strontium iridium platinum silicide (Sr₄IrPt₃Si₄) (I-42m) by DFT (r2SCAN) (remark: doubtful) -> ΔH_mix relative to SrIrSi (P4/nmm) and SrPtSi (P4/nmm) -2.764 meV/atom